Hf3Zr3GaBi2 (space group P-62m), (10-10) slab, 6.6 Å film | GGA-PBEsol | surface energy σ: 1.54 J/m^2
Ni4Cu3 (space group I4/mmm), (100) slab, 4.9 Å film | HSE12s | mean density of states in a window of roughly ±0.2 eV centred on E_F: 0.310 states/eV per atom | spin polarization ratio near the Fermi energy: -7.71 % | largest atomic spin magnetic moment: 1.035 Bohr magnetons